Within PET-OMat-S (machine-learned potential), PbSn4Te5 (#139) is found to have a ΔEf of -0.32 eV atom⁻¹. Within PBEsol, AlCuMg2Se4 (#121) is found to have a ΔEf of -0.89 eV atom⁻¹. Within PET-OMAD-S (machine-learned potential), WBaAs3 (#12) is found to have a ΔEf of -0.20 eV atom⁻¹. Within optB88-vdW, NiCuSrP2 (#5) (remark: doubtful: it includes the strain energy of another functional's geometry) is found to have a ΔEf of -0.72 eV atom⁻¹. Al3In2AsSb4 (#8) was studied in PBEsol, where its ΔEf equals -0.13 eV atom⁻¹. Within r²SCAN, RuMo3Nb4 (#47) is found to have a ΔEf of -0.22 eV atom⁻¹. Within r2SCAN+SOC, TiK2N2 (#164) is found to have a ΔEf of -0.53 eV atom⁻¹. Mo2CsScO8 (#164) was studied in GAM, where its ΔEf equals -2.16 eV atom⁻¹.